Within DFT-PBEsol, Mn on a lattice site (Mn$_{Ag}$) in Ag (space group Fm$\bar{3}$m) is found to have a Mn defect site moment along the supercell's total magnetic moment of 4.07 Bohr magnetons.
Within harmonic transition-state theory on optB88-vdW//rev-vdW-DF2, the decomposition of surface-bound Al(CH$_3$)$_2$F to surface-bound Al(CH$_3$)$_2$ and fluorine adatom on Mo(110) (remark: the same calculation in rev-vdW-DF2 missed its lab check on barriers) is found to have a log₁₀(k_−1/s⁻¹), reverse step, per site with θ = 1 for each reacting adsorbate, T = 300 °C of 11.5 and a log10 of the reaction probability per incident gas molecule at 300 °C of 0.0.
AbA/BcB/CaC-stacked 3-layer WS$_2$ (sites lettered from the bottom, anions in capitals) was studied in r2SCAN+rVV10, where its lattice parameter fixed to that of the isolated monolayer equals 3.173 Å, its potential step (top vacuum minus bottom vacuum) equals -107.9 mV and its out-of-plane dipole moment per unit area P_2D (positive upward) equals -0.955 pC/m.
The reaction MoOF4 → MoF4* + O* at a full inhibitor layer of bis(dimethylamino)dimethylsilane (bound by SiMe2(NMe2)2 → SiC4H12N* + C2H6N*; 1.3 per nm²) on W (110), bare (1.48 nm² cell, gas at 10 Pa) was studied in transition-state theory on r2SCAN+rVV10 (remark: not checked against measurements; from a constrained structure, not a true saddle; the top may be a constrained point on the way into the layer; with estimated vibrations), where its log10 of the net rate per site in s⁻¹ at 250 °C, for this reaction in the absence of competing ones equals 4.2, its log10 of the net rate per site in s⁻¹ at 400 °C, for this reaction in the absence of competing ones equals 4.2 and its log10 of the net rate per site in s⁻¹ at 550 °C, for this reaction in the absence of competing ones equals 4.1.
Within binary-encounter-Bethe (BEB) theory on Hartree-Fock orbitals with an ωB97M-V threshold, gaseous SiCl2(NCMe) (name: (acetonitrile)dichlorosilicon) (remark: not checked against measurements) is found to have a total electron ionization cross section at 70 eV of 15.8 Å², a total electron ionization cross section at 100 eV of 15.1 Å², a total electron ionization cross section at 200 eV of 11.7 Å², a total electron ionization cross section at 500 eV of 6.71 Å² and a total electron ionization cross section at 1000 eV of 4.03 Å².
The reaction O-H* + Hf(MeCp)2Me(OMe) → O-Hf(MeCp)2Me* + MeOH (Hf(MeCp)2Me(OMe) = methoxo(methyl)bis(methylcyclopentadienyl)hafnium) at a full inhibitor layer of aniline (bound by aniline + OH* → C6H6N* + H2O; 4.2 per nm²), less one molecule per cell, on a-HfO$_2$ slab with 6.7 surface OH per nm² (1.19 nm² cell) was studied in ωB97M-V//r2SCAN+rVV10 (remark: not checked against measurements; a surface atom is drawn up, over an unknown barrier; one patch of a glass that a learned potential made), where its energy change of reaction from isolated reactants to adsorbed products equals 0.45 eV and its reaction energy to the fully separated products, referenced to the separated reactants equals 0.93 eV.
a freestanding (100)-oriented nonpolar Pbcn Hf$_{0.5}$Zr$_{0.5}$O$_2$ thin film with a thickness of 4 cation layers (indexed on a 4.9 × 5.7 × 5.2 Å cell, Hf and Zr in alternate planes, bare) was studied in r2SCAN+rVV10 (remark: not checked against measurements; the k-mesh can miss a band edge), where its mean electron affinity χ of the two faces, referenced to the bulk conduction band minimum equals 2.78 eV.
Within RPBE//r2SCAN+rVV10, the reaction O-H* + SnMe(NMe2)3 → O-SnMe(NMe2)2* + HNMe2 (first ligand exchange) on OH-terminated β-Ga$_2$O$_3$(010) with 5.8 terminal OH/nm² plus 5.8 bridging OH/nm² (1.37 nm² cell) (remark: r2SCAN+rVV10 missed its lab check on barriers; a barrierless path may exist) is found to have a barrier height referenced to the adsorbed state of 1.36 eV, an E$_{TS}$ − E(separated reactants) of 1.57 eV, an E$_a$,rev (from adsorbed products) of 1.02 eV and a max(E$_j$ − E$_i$) over all states i and later states j of the reaction path, including the desorbed state of 1.57 eV.
V_O in a-In-Zn-O (In:Zn = 5:1) (174-atom sample no. 1, Fermi level at the conduction band minimum, against ½O2) was studied in DD-PBE0 (remark: a learned potential made the glass; not checked against measurements), where its min. E$_f$ over sites (charge state +2) equals 1.71 eV and its min. E$_f$ over sites (charge state 0) equals 1.99 eV.
a pair of neutral Ti and Co atoms in vacuum (lowest electronic state found, relative to the separate atoms) was studied in scalar-relativistic r2SCAN (remark: not checked against measurements; r2SCAN's free Ti atom has a configuration that isn't the lowest in CCSD(T); r2SCAN's free Co atom has a configuration that isn't the lowest in CCSD(T)), where its E$_{int}$ at R = 0.8 Å equals 158.5 eV, its E$_{int}$ at R = 0.9 Å equals 91.15 eV, its E$_{int}$ at R = 1 Å equals 52.03 eV, its E$_{int}$ at R = 1.1 Å equals 28.38 eV, its E$_{int}$ at R = 1.2 Å equals 14.24 eV and its E$_{int}$ at R = 1.3 Å equals 5.976 eV.
An O atom (bonded to 4 Zr at 2.12 to 2.29 Å; 4.4 Å into the amorphous ZrO2 from the interface) in a stack of a-ZrO$_2$ on a-Al$_2$O$_3$ was studied in DFT-HSE06 (remark: one small model of the interface), where its ground-state O partial charge from intrinsic atomic orbitals equals -0.80 e.
A C atom (bonded to H and 2 C; one of 3 alike) of intact adsorbed benzene on bare (0001)-oriented ruthenium surface (coverage 0.99 per nm²) was studied in r2SCAN+rVV10, where its interatomic distance between bonded C and H atoms equals 1.09 Å, its bonded C–C distance equals 1.44 Å and its height h above the top non-H atom of the adsorbate-free slab equals 2.1 Å.
The Si-N pair (Si on Cu's site and interstitial N) in Cu (space group Fm-3m) (108-site supercell, 4.04 Å apart, sharing 1 host neighbour, N beside 6 Cu) was studied in DFT-r2SCAN (remark: not checked against measurements; may not be converged with the k-mesh), where its binding energy of the complex (positive if association is favoured) equals 0.006 eV.
Within LAK on r2SCAN geometries, a Zn atom (bonded to 4 O at 1.93 to 2.16 Å) in InGaZnO$_4$ quenched into the amorphous state at 270 K ps⁻¹ (defect-free, quenched sample 1) (remark: such values missed their lab check; a learned potential made the glass; the sign means little, as η is near 1) is found to have a C_Q(⁶⁷Zn) of 31.5 MHz.
Within optB88-vdW//rev-vdW-DF2, the reaction SiClI* → SiCl* + I* on Si-terminated tetragonal WSi2(112) (remark: the same calculation in rev-vdW-DF2 missed its lab check; the saddle is mainly another motion than the bond's breaking) is found to have an E$_a$ from the adsorbed reactant of 0.09 eV.
an interstitial O2 molecule in amorphous In-Ga-Zn oxide (In:Ga:Zn = 1:1:2) (at a site beside a void where it rests at charge 0 as a triplet O2 molecule, with O bonded to no metal, and O bonded to no metal) was studied in DD-PBE0 (remark: a learned potential made the glass; not checked against measurements, and a related check on crystals missed; one site in one model), where its transition level ε(0/-2) measured down from the CBM equals 0.76 eV, its transition level ε(0/-1) measured down from the CBM equals 0.71 eV and its transition level ε(-1/-2) measured down from the CBM equals 0.82 eV.
La on Cd's site in wurtzite CdS (space group P63mc) was studied in r2SCAN+rVV10 with HSE06 band edges + a hydrogenic model with r2SCAN's band mass (remark: less sure for a partly filled d or f shell; this method missed its lab check), where its transition level ε(+1/0) measured from the VBM equals 2.20 eV and its transition level ε(+1/0) measured down from the CBM equals 0.03 eV.
Within DFT-r2SCAN, the negative Frank partial dislocation in GaP (space group F$\bar{4}$3m) (Burgers vector 1/3⟨111⟩, line along ⟨110⟩, fault plane (111), core structure: 5/7 ring, with every atom fourfold, dipole array with cores 16 Å apart) (remark: not checked against measurements; the cell has little or no gap, so it may not be converged) is found to have a minimum bond angle at the P core of 85 ° and a maximum bond angle at the P core of 136 °.
Within HSE06 on r2SCAN geometries, an In atom (bonded to 5 O at 2.01 to 2.32 Å) in a-In–Ga–Zn–O with cation ratio In:Ga:Zn = 2:1:3 (defect-free, quenched sample 2) (remark: such values missed their lab check, which had only other elements; a learned potential made the glass) is found to have a C_Q(¹¹⁵In) of 270 MHz.
The reaction O-H* + MoCl5 → O-MoCl4* + HCl at a full inhibitor layer of hexafluoroacetylacetone (enol) (bound by Hhfac + OH* → C5HO2F6* + H2O; 2.7 per nm²), less one molecule per cell, on amorphous Al2O3 with 7.2 OH per nm² (1.11 nm² cell) was studied in HSE06-D3(BJ)//r2SCAN+rVV10 (remark: not checked against measurements; one patch of a glass that a learned potential made; the slab has a lower form), where its energy of the transition state with respect to the separated reactants equals -0.24 eV, its surface reaction barrier starting from the adsorbed state equals 0.60 eV, its ΔE‡ shift of the TS level by the inhibitor (inhibited − uninhibited, best site on each) equals 1.20 eV, its energy change of reaction from isolated reactants to adsorbed products equals -0.27 eV and its reaction energy to the fully separated products, referenced to the separated reactants equals -0.73 eV.
Within DLPNO-CCSD(T)/CBS//B3LYP-D4 plus ωB97M-V/SMD solvation, the solution reaction H$_2$O + Si(OH)$_3$(OAl(OH)$_2$(H$_2$O)) → Si(OH)$_4$ + Al(OH)$_3$(H$_2$O) (solvent: water) (undissociated molecules at 1 mol/L in pure water, no explicit solvent) (remark: checked against only a few measurements) is found to have a Gibbs free energy change for the reaction at 25 °C of 17.4 kJ/mol.
one Ru adatom on freestanding perfect 1H-WSe$_2$ monolayer with the in-plane lattice expanded by 4% biaxially was studied in r2SCAN+rVV10 (remark: this method missed its lab check), where its maximum binding energy over all sites, relative to the free atom (positive = bound) equals 3.14 eV, its transition-state energy for penetration relative to the free atom equals -2.08 eV, its E$_f$ at the lowest-energy site (μ_Ru = bulk Ru) equals 3.53 eV and its relative energy of the pass-through transition state (zero: Ru atom in its bulk) equals 4.60 eV.
Within ωB97X-D3(BJ), gaseous SiEt(OMe)2⁻ (singlet, anion of: ethyldimethoxosilicon) is found to have a Hirshfeld partial charge on silicon of -0.04 e, a Hirshfeld charge on the ethyl group of -0.30 e and a Hirshfeld charge per OMe ligand of -0.33 e.
interstitial H near the interface of SiO2 on the polar faces of GaN (2.4 Å into the amorphous SiO2 from interface 2, the N face, (000-1), of GaN against SiO2, bonded to 1 O at charge +1, bonded to 1 Ga at charge -1) was studied in DFT-HSE06 (remark: one site in one model; shallow levels aren't counted; its depth differs with its charge), where its stable charge state at the VBM of GaN equals 1 e and its lowest-energy charge state with the Fermi level at the GaN CBM equals -1 e.